r²SCAN gives the (112) surface of Mn2RuSn [I-4m2] (ending in Mn2RuSn over Mn2RuSn) a local magnetic moment of the topmost Mn atoms of 4.03 Bohr magnetons. r²SCAN+rVV10 with HSE06 band edges predicts that a native germanium interstitial in SnGeS3 [P21/c] (remark: further charges may be stable) has a transition level ε(0/2+) measured from the VBM of 1.21 eV and a transition level ε(0/2+) measured down from the CBM of 0.95 eV. DD-RSH-CAM predicts that Ca vacancy in Ca7NbSi4O17F [Pc] (site 2a at 0 0.12 0) has a transition level ε(2-/-) measured from the VBM of 3.05 eV and a transition level ε(2-/-) measured down from the CBM of 4.82 eV. HSE06 gives the V3RbO8(010) surface [P21/m] (O (out of VO) termination above V (out of VO), O, O, RbVO2, O, O and VO, from the bulk band edges) an ionization energy of 8.67 eV. r²SCAN with HSE06 band edges predicts that a boron-site vacancy in Ba2Sc2B4O11 [C2/c] (8f site at (0.05, 0.33, 0.91)) has a transition level ε(+/2+) measured from the VBM of 0.55 eV, a transition level ε(+/2+) measured down from the CBM of 4.77 eV, a transition level ε(0/+) measured from the VBM of 1.49 eV, a transition level ε(0/+) measured down from the CBM of 3.83 eV, a transition level ε(-/0) measured from the VBM of 2.20 eV and a transition level ε(-/0) measured down from the CBM of 3.12 eV. r²SCAN with HSE06 band edges gives a holmium substitutional on yttrium in α-TiY2O5 (direct coordinates 0.12 0.25 0.22, Wyckoff symbol 4c) a number of unpaired spins in the +3 charge state (4f electrons not counted) of 1, a number of unpaired spins in the +2 charge state (4f electrons not counted) of 0.00, a number of unpaired spins in the +1 charge state (4f electrons not counted) of 1 and a number of unpaired spins in the 0 charge state (4f electrons not counted) of 0.00. r²SCAN+U gives the (010) surface of Ca2CrSbO6 [P21/c] (ending in 2 O over Ca, from the bulk band edges) an E_vac − E_CBM of 3.68 eV. HSE06 gives an antimony-site vacancy in Ba3Sb2O [Pbam] (Wyckoff site 4h, x = 0.11, y = 0.98, z = 0.5) (remark: further charges may be stable) a transition level ε(0/+) measured from the VBM of 0.85 eV and a transition level ε(0/+) measured down from the CBM of 0.11 eV.